Computed values

## AsP3 [Cm]
rSCAN results
remark: doubtful: it includes the strain energy of another functional's geometry
ΔE_mix vs. Cmce P and Cmce As: 28.73 meV/atom